Simulation summary

SnMnSr in P4/nmm, tetragonal | DFT-HSE06 | net spin moment 0.0 Bohr magnetons per atom